Simulation summary

| Crystal | Space group | Theory | Result |
|---|---|---|---|
| TlAg2CsCl4 | P2/m | AK13 | direction-averaged optical dielectric constant 3.170; long-wavelength index of refraction (isotropic average) 1.780 |
| Al2AgCuS2Se2 | P1 | GW (G0W0@r2SCAN) | theoretical bandgap 2.31 eV |
| Y2CuAgSe4 | Cm | AK13 | hole effective mass mh* harmonically averaged over directions 1.094 m₀ |
| ordered Zr0.5Ti0.5 | P4/mmm | DFT (r2SCAN) | N(E) within ~0.4 eV of EF 1.529 states/eV per atom; ΔH_mix from the Fm-3m end members Zr and Ti 40.69 meV atom⁻¹ |